Calculated properties

Crystal & Symmetry & System & Theory & Remark & Result \\
\hline
CoZnB & Cmcm, orthorhombic & compare: mixture & BEEF-vdW & - & BEEF-vdW formation energy -0.137 eV per atom; Bayesian error estimate for the energy of formation (BEEF-vdW) 0.081 eV per atom; ensemble spread of the energy of decomposition into competing phases 13 meV/atom; fraction of the ensemble in which it is lower in energy than the mixture of competing phases 0.00 % \\
Tb2Tc2O7 & Fd-3m & - & DFT-HSE06 & 4f levels left out & calculated direct band gap 2.91 eV; calculated band-gap energy (incl. SOC) 2.80 eV \\
LaCo$_2$AlO$_5$ & P1, triclinic & - & r2SCAN+U & - & enthalpy of formation -2.54 eV per atom \\
W$_2$CoB$_2$ & P4/mbm, tetragonal & - & DFT-r2SCAN & - & ρ 14.52 g/cc; E$_{hull}$ (compound itself excluded from the hull) 102 meV/atom; crystal binding energy relative to isolated atoms 6.93 eV per atom; DOS at the Fermi level 0.52 per eV per atom \\
Sc$_2$TiN$_2$ & P2$_1$/m, monoclinic & - & DFT-r2SCAN & - & net magnetization 0.00 μ_B/atom \\
WNi$_3$ & Pmmn, orthorhombic & ISPIN = 1 & DFT-r2SCAN & - & cell volume per atom 11.6 Å3/atom \\
ZnFeVO$_5$ & C2/c, monoclinic & - & DFT-HSE06 & - & HSE06 mean altermagnetic band splitting 0.066 eV \\
VOF & P21/c & - & r2SCAN+U & - & cell volume per atom 11.0 Å3/atom \\
Ca$_{2}$O$_{6}$ReTi & P$\bar{1}$, #2 & (2$\bar{1}$0) facet & DFT-r2SCAN & - & surface energy 1.04 J/m2 \\
Ti$_2$TcO$_6$ & P2/m, monoclinic & - & DFT-r2SCAN & - & enthalpy of formation -2.76 eV per atom \\
Y2MnNi2Ge5 & Ibam & - & DFT (LDA) & - & spin-spiral twist rate from the generalised Bloch theorem 0 ° per nm \\
Ta$_2$RhZn & P4/mmm, tetragonal & - & DFT-r2SCAN & - & cell volume per atom 15.8 Å3/atom \\